Calculated properties

* hexagonal cadmium selenide, Ge_Cd: HSE06 (remark: this charge state isn't settled) r_min(Ge–Se), charge state q = +2 2.40 Å, off-center displacement of Ge (charge state +2) 0.01 Å